Simulation summary

DFT-HSE06 run on GaN, Mn_Ga-F_N associate, charge -1, spin 5/2, about C1 symmetry, nucleus: Mn with 3 N at 2.04 to 2.09 Å and 1 F at 2.09 Å, part of the defect and with the most spin (remark: transition-metal guests' couplings missed their lab check; the orbital term is left out, and may be large) finished: smallest-magnitude principal value of the ⁵⁵Mn hyperfine tensor = -89.5 MHz, intermediate-magnitude principal value of the ⁵⁵Mn hyperfine tensor = -90.0 MHz, strongest principal component of the manganese-55 hyperfine interaction = -99.0 MHz, ⁵⁵Mn A_iso (core-polarisation contribution) = -225 MHz